formula  space group  case  theory  remark  result
trigonal WSiC2  P3m1, No. 156  -  SCAN  doubtful: it includes the strain energy of another functional's geometry  formation energy 0.3 eV per atom
tetragonal lithium indate  -  -2.4% (001) biaxial strain  PBEsol  -  energy relative to the unstrained cell 9.188 meV/atom; mean in-plane stress, positive in tension -5.518 GPa